Calculated properties

ZrSi2 (Cmcm), Ta migration by the interstitial mechanism, axes c < a < b by RPBE on r2SCAN geometries (remark: not checked against measurements) → migration barrier (along [100]) 1.95 eV, migration barrier (within the (010) plane) 2.00 eV, upper bound on the migration barrier (in all three dimensions) 4.78 eV, solution energy at the highest saddle (against bulk Ta) 4.60 eV
cubic ruthenium monoaluminide (Pm-3m, #221), vacancy-assisted Bi migration, on Al's site, paired with a vacancy of Al by optB86b-vdW on r2SCAN geometries (remark: not checked against measurements; a structure wasn't relaxed in its final electronic state; an upper bound; activation energies built on it missed their lab check) → migration barrier (in all three dimensions) 3.23 eV, top of the highest hop in which the guest moves (above the lowest guest-vacancy pair) 2.83 eV
bixbyite scandium sesquioxide, interstitial Ti (Ti(i)) diffusion, path: the lowest for long-range travel, charge +2 by PBEsol (remark: not checked against measurements) → migration barrier 2.16 eV, migration volume (positive if pressure raises the barrier) 2.3 Å³
tetragonal Nb4N3 (I4/mmm, #139), vacancy-assisted Na migration, on Nb's site, paired with a vacancy of Nb by optB86b-vdW on r2SCAN geometries (remark: not checked against measurements; activation energies built on it missed their lab check) → migration barrier (within the (001) plane) 3.43 eV, upper bound on the migration barrier (in all three dimensions) 4.66 eV, top of the highest hop in which the guest moves (above the lowest guest-vacancy pair) 2.53 eV
tetragonal Ru2Al3 (I4/mmm, #139), vacancy-assisted Re migration, on Ru's site, paired with a vacancy of Ru by r2SCAN (remark: not checked against measurements; activation energies built on it missed their lab check) → migration barrier (within the (001) plane) 3.13 eV, upper bound on the migration barrier (in all three dimensions) 6.62 eV, top of the highest hop in which the guest moves (above the lowest guest-vacancy pair) 3.13 eV
hexagonal Ti2AlN (P63/mmc, #194), vacancy-assisted Sn migration, on Al's site, paired with a vacancy of Al by RPBE on r2SCAN geometries (remark: not checked against measurements; activation energies built on it missed their lab check) → migration barrier (within the (001) plane) 0.69 eV, top of the highest hop in which the guest moves (above the lowest guest-vacancy pair) 0.56 eV
Ta4N3 (I4/mmm), Si migration by the interstitial mechanism, vacancy-ordered rock-salt structure by PBEsol on r2SCAN geometries (remark: not checked against measurements; a lower path may be missing) → migration barrier (within the (001) plane) 4.61 eV, upper bound on the migration barrier (in all three dimensions) 5.94 eV, solution energy at the highest saddle (against bulk Si) 8.26 eV
cubic Mo3Al (Pm-3n, #223), vacancy-assisted Zn migration, on Mo's site, paired with a vacancy of Mo by optB86b-vdW on r2SCAN geometries (remark: not checked against measurements; an upper bound; activation energies built on it missed their lab check) → migration barrier (in all three dimensions) 3.30 eV, top of the highest hop in which the guest moves (above the lowest guest-vacancy pair) 1.72 eV
wolfram, Zr–vacancy pair moving on the W sublattice, path: the lowest for long-range travel by PBEsol → migration barrier 1.77 eV
cubic OsAl (Pm-3m, #221), vacancy-assisted Sb migration, on Os's site, paired with a vacancy of Os by r2SCAN (remark: not checked against measurements; an upper bound; activation energies built on it missed their lab check) → migration barrier (in all three dimensions) 3.18 eV, top of the highest hop in which the guest moves (above the lowest guest-vacancy pair) 1.54 eV
aluminium arsenide, La–vacancy pair moving on the Al sublattice, path: the lowest for long-range travel, charge -3 by r2SCAN (remark: not checked against measurements) → migration barrier 2.46 eV, migration volume (positive if pressure raises the barrier) -5.5 Å³, slope of the migration barrier with tensile biaxial strain in the (001) plane (minimum over orientations) -28 meV/%, slope of the migration barrier with tensile biaxial strain in the (001) plane (maximum over orientations) 105 meV/%, slope of the migration barrier with tensile strain under uniaxial stress along [110] (minimum over orientations) -47 meV/%, slope of the migration barrier with tensile strain under uniaxial stress along [110] (maximum over orientations) 113 meV/%
hexagonal niobium(III) nitride (P-6m2, #187), vacancy-assisted Sb migration, on Nb's site, paired with a vacancy of Nb by r2SCAN (remark: not checked against measurements; activation energies built on it missed their lab check) → migration barrier (within the (001) plane) 3.06 eV, upper bound on the migration barrier (in all three dimensions) 3.50 eV, top of the highest hop in which the guest moves (above the lowest guest-vacancy pair) 1.47 eV
RhSi (Pnma), Li migration by the interstitial mechanism, axes b < a < c by RPBE on r2SCAN geometries (remark: not checked against measurements) → migration barrier (along [010]) 1.14 eV, migration barrier (within the (100) plane) 1.25 eV, migration barrier (in all three dimensions) 1.90 eV, solution energy at the highest saddle (against bulk Li) 2.11 eV
CuAu-I ordered InGaAs2 (P-4m2, #115), interstitial Br (Br(i)) diffusion, an ordered alloy, path: the lowest for long-range travel within one plane, charge +1 by HSE06 (remark: not checked against measurements) → migration barrier 1.22 eV
diffusion of the interstitial H in bulk C11b MoSi2 by RPBE (remark: not checked against measurements) → migration barrier 0.36 eV
tetragonal niobium trialuminide (I4/mmm, #139), vacancy-assisted La migration, on Al's site, paired with a vacancy of Al by RPBE on r2SCAN geometries (remark: not checked against measurements; activation energies built on it missed their lab check) → migration barrier (within the (001) plane) 2.55 eV, upper bound on the migration barrier (in all three dimensions) 2.94 eV, top of the highest hop in which the guest moves (above the lowest guest-vacancy pair) 2.55 eV